DFT results

According to r²SCAN, Ni₆Co₃Cu₂Al (#71) has a D(E) averaged from about 0.4 eV below to about 0.4 eV above EF of 0.807 states/eV per atom, a spin polarization ratio near the Fermi energy of -59.65 % and a maximum local spin moment of 2.055 μ_B. According to BEEF-vdW, Y substituting for Zr in ZrIr2In (P4/mmm) (1 in 8) has a D(E) averaged from about 0.4 eV below to about 0.4 eV above EF of 0.386 states/eV per atom.